DFT results

hydrogen loss from adsorbed CH3CH(CH3)OH (CH3CH(CH3)OH* → CH3CH(CH2)OH* + H*) on the Rh(111) slab carrying 1.9 preadsorbed C5H4Me groups per nm², cell cross-section 1.57 nm^2 / rev-vdW-DF2 / transition-state C–H bond length for the bond being broken: 1.52 Å / abs(ν_imag) at the TS, rigid slab: 961 cm⁻¹ / net QTAIM charge on the adsorbate in the transition state: -0.09 e / E_ZPE(TS) − E_ZPE(IS): -0.17 eV
the reaction CH3OH* → CH2OH* + H* on Ru(0001) precovered with 5.9 O per nm², 1.02 nm² cell / rev-vdW-DF2 (remark: the barrier may be too high, as the path starts above the reactants' lowest state) / transition-state C–H bond length for the bond being broken: 1.52 Å / abs(ν_imag) at the TS, rigid slab: 936 cm⁻¹ / net QTAIM charge on the adsorbate in the transition state: -0.06 e / E_ZPE(TS) − E_ZPE(IS): -0.17 eV